According to DFT (r2SCAN), Be4SiN4 (100) in P-43m, No. 215 has a surface energy of 2.46 J m-2.

According to r2SCAN+rVV10, the (011) surface of Tl2Cd3Te4 in Ibam has a surface energy of 0.35 J m-2.